rev-vdW-DF2 predicts that the reaction Al(CH3CH(CH2)CH3)3Cl* → Al(CH3CH(CH2)CH3)3* + Cl* on Al/Cu-terminated θ-CuAl2(101) has a TS Al···Cl distance (bond cleavage) of 4.05 Å, an imaginary frequency of the transition state (magnitude, rigid slab) of 45 cm-1, a net Bader charge of the adsorbate at the transition state of -0.89 e and a zero-point energy correction to the forward activation energy of 0.01 eV.